Simulation summary

Within HSE06, the (100) surface of Co₂Pd₆Ni (Fmmm) (d_slab = 7.6 Å) (remark: doubtful: the cells may be in different spin or electronic states, so their differences needn't come from the stated change) is found to have a D(E) averaged from about 0.2 eV below to about 0.2 eV above E_F of 0.359 states/eV per atom, a spin polarization ratio near the Fermi energy of -19.43 % and a largest on-site spin moment of 2.570 μ_B.
Within HSE06, the (11-20) surface of V4AuAsN2 (P-6m2) (6.0 Å film) is found to have a D(E) averaged from about 0.2 eV below to about 0.2 eV above E_F of 0.375 states/eV per atom.
Within r2SCAN, the (110) surface of RuPt5Pd4 (P4/mmm) (3.9 Å film) is found to have a D(E) averaged from about 0.2 eV below to about 0.2 eV above E_F of 1.527 states/eV per atom.
Within r2SCAN, the (101) surface of Ta₂Ru₃Al (P4/mmm) (d_slab = 5.9 Å) is found to have a D(E) averaged from about 0.2 eV below to about 0.2 eV above E_F of 0.717 states/eV per atom.
Within PBEsol, the (010) surface of TiAl₅ (C2/m) (d_slab = 12.8 Å) is found to have a D(E) averaged from about 0.2 eV below to about 0.2 eV above E_F of 0.585 states/eV per atom.
Mo₅Pt₄ (I4/mmm) was studied in optPBE-vdW, where its D(E) averaged from about 0.2 eV below to about 0.2 eV above E_F equals 0.818 states/eV per atom.
Within BEEF-vdW, the (10-10) surface of Mg4Rh2PtAu (R-3m) (6.4 Å film) is found to have a D(E) averaged from about 0.2 eV below to about 0.2 eV above E_F of 0.402 states/eV per atom.
Within r²SCAN+SOC, Zr₃RhN (Cmcm) is found to have a D(E) averaged from about 0.2 eV below to about 0.2 eV above E_F of 0.541 states/eV per atom.
A (001) film of Sr2Pd (about 10 Å thick, with Ca for the outermost Sr) was studied in r2SCAN, where its D(E) averaged from about 0.2 eV below to about 0.2 eV above E_F equals 0.703 states/eV per atom.
Cu2Ni3Ge2 (R-3m) was studied in HSE12s, where its D(E) averaged from about 0.2 eV below to about 0.2 eV above E_F equals 0.317 states/eV per atom.
Within HSE06, the (110) surface of YScAgCu (F4̄3m) (d_slab = 9.7 Å) is found to have a D(E) averaged from about 0.2 eV below to about 0.2 eV above E_F of 0.670 states/eV per atom.
The (0001) surface of Cr₃Fe (R3̄m) (d_slab = 4.8 Å) was studied in r2SCAN (remark: doubtful), where its D(E) averaged from about 0.2 eV below to about 0.2 eV above E_F equals 0.974 states/eV per atom, its spin polarization ratio near the Fermi energy equals 38.87 % and its largest on-site spin moment equals 3.565 μ_B.
The (100) surface of AgCu₂Al₂ (P4/mbm) (d_slab = 7.1 Å) was studied in PBEsol, where its D(E) averaged from about 0.2 eV below to about 0.2 eV above E_F equals 0.269 states/eV per atom.
Within HSE06, a (110) film of YScIrZn (about 10 Å thick, with Zr for the outermost Sc) is found to have a D(E) averaged from about 0.2 eV below to about 0.2 eV above E_F of 0.582 states/eV per atom.
The (110) surface of Pt2Pd3Cu (P4/mmm) (3.9 Å film) was studied in vdW-DF3-opt2 (remark: doubtful), where its D(E) averaged from about 0.2 eV below to about 0.2 eV above E_F equals 1.528 states/eV per atom.
The (110) surface of Mg₄Sc₃Ag (P4/mmm) (d_slab = 9.8 Å) was studied in HSE06, where its D(E) averaged from about 0.2 eV below to about 0.2 eV above E_F equals 0.676 states/eV per atom.